HSE06 hybrid DFT predicts that TiSnTe4 in P3m1 (-1.5% biaxial strain in the (0001) plane) has a calculated band gap of 0.00 eV.